Task: estimate the r2SCAN+rVV10//rev-vdW-DF2 result for CH$_3$O adsorbed on Ru(10-11) (surface cell area 0.93 nm²).
Answer: adlayer energy of formation normalized per adsorbate, 9.7 adsorbates per nm², reference gases CH$_4$, H$_2$O and H$_2$ 0.56 eV and adlayer energy of formation normalized per adsorbate, 10.8 adsorbates per nm², reference gases CH$_4$, H$_2$O and H$_2$ 0.81 eV

Q: What does r2SCAN+rVV10//rev-vdW-DF2 give for OH adsorbed on Mo(111) (surface cell area 1.2 nm²) (remark: at best metastable in rev-vdW-DF2)?
A: The E$_{form}$ per adsorbate (mean, 13.3 nm⁻², reference states H$_2$O(g), H$_2$(g)) is -1.25 eV.